Crystal; Space group; System; Functional; Magnetic moment [μB/atom]
SnTiMn4O8; I-4m2; -; r2SCAN; 0.00
Ni3Pd2RuFe2; Pmm2; +0.75% equibiaxial strain in (010); PW91; 1.22
FeCsTe2O6; P63mc; -; r2SCAN; 0.50
NiCaNa2F7; Ima2; -; PBE+U; 0.27
CoBi2GeO6; R3; -2.25% biaxial strain in the (0001) plane, other dimensions held; PBE; 0.30
CoRh; P-6m2; +2.4% equibiaxial strain in (10-10); vdW-DF; 1.30
rutile-type cobalt fluoride; -; +1.6% equibiaxial strain in (001); PBEsol; 1.00
CoMgF4; Cmmm; -; mBJ; 0.50
Co4NiIrCu2; P2/m; -; LDA; 0.82
Co2K2Cs2O5; P21/c; -; PBE+U; 0.00
NbRuO4; Cmmm; -; r²SCAN+rVV10; 0.21
MnAuZn2; P4/mmm; -; r²SCAN+rVV10; 0.79